When the H-transfer step from adsorbed CH$_3$CC to the Ru(10$\bar{1}$5) surface, CH$_3$CC* → CH$_2$CC* + H* is calculated with rev-vdW-DF2, the length of the breaking C-H bond in the transition state is 1.52 Å, the magnitude of the TS imaginary frequency with the slab atoms held fixed is 893 cm-1, the net adsorbate charge at the transition state from Bader analysis is -0.80 e and the ΔE$_{ZPE}$‡ for the forward reaction is -0.13 eV.

We ran rev-vdW-DF2 on the reaction cyclo[C(CHCH)CCHCHCH]* + O* → cyclo[C(CHC)CCHCHCH]* + OH* on Rh(211) and found that its length of the breaking C-H bond in the transition state is 1.31 Å, its H-O bond length in the transition state (forming bond) is 1.39 Å, its magnitude of the TS imaginary frequency with the slab atoms held fixed is 1365 cm-1, its net adsorbate charge at the transition state from Bader analysis is -1.27 e and its ΔE$_{ZPE}$‡ for the forward reaction is -0.15 eV.

We ran rev-vdW-DF2 on the reaction Mo((CH3)3CN)2(N(CH3)2)2* → Mo((CH3)3CN)2(CH3NCH2)(N(CH3)2)* + H* on Mo(110) precovered with 9.1 O per nm² (1.75 nm² surface supercell) (remark: the barrier may be too high, as the path starts above the reactants' lowest state; the layer rearranges into a higher form than its reference, and a lower one may exist) and found that its length of the breaking C-H bond in the transition state is 1.41 Å, its magnitude of the TS imaginary frequency with the slab atoms held fixed is 719 cm-1, its net adsorbate charge at the transition state from Bader analysis is -1.15 e and its ΔE$_{ZPE}$‡ for the forward reaction is -0.14 eV.